Computed values

cubic Y2O3, Hf–F defect pair (Hf_Y–F_O), charge -2, spin 1, on the Y site with 6 O at a mean 2.28 Å, about C1 symmetry, nucleus: Y with 5 O at 2.23 to 2.38 Å, with the most spin; r²SCAN on HSE06 geometries (remark: hardly checked against measurements for such a metal; the orbital term is left out, and may be large; the isotropic part lacks core polarization); isotropic HFCC of ⁸⁹Y -22.5 MHz; A_dip(⁸⁹Y) (A∥ = A_iso + 2A_dip) -2.18 MHz